Computed values

With DFT-PBEsol, we obtain for a (110)-oriented surface of Tl₂RuCl₂Br₄ (C2/m) (film thickness 11.3 Å) a magnetic moment of 0.22 μB/atom.
With DFT-HSE06, we obtain for a (010)-oriented surface of MnFeGe (Pmmn) (film thickness 3.8 Å) a magnetic moment of 2.34 μB/atom.
Calculations on Cu₂IrBr₆ (R3̄) with r2SCAN+D3(BJ)-ATM yield a magnetic moment of 0.11 μB/atom.
Calculations on a (001)-oriented surface of CsVSe₂ (C2/c) (film thickness 10.6 Å) with DFT-PBEsol yield a magnetic moment of 0.37 μB/atom.
With vdW-DF-C09, we obtain for a (110)-oriented surface of FeCoPdNi (P4mm) (film thickness 7.2 Å) a magnetic moment of 1.44 μB/atom.
With r2SCAN+rVV10, we obtain for a (101̄0)-oriented surface of CoPtF₆ (R3̄) (film thickness 7.2 Å) a magnetic moment of 0.47 μB/atom.
Calculations on InNiO₃ (R3c) with DFT-PBEsol yield a magnetic moment of 0.15 μB/atom.
Calculations on a (110)-oriented surface of IrRhCoAl₃ (P4mm) (film thickness 6.2 Å) with r2SCAN+rVV10 (remark: doubtful) yield a magnetic moment of 0.14 μB/atom.